Simulation summary

FeSiZr in Pnma by r2SCAN => r.m.s. velocity on the Fermi surface 2.53 10⁵ m/s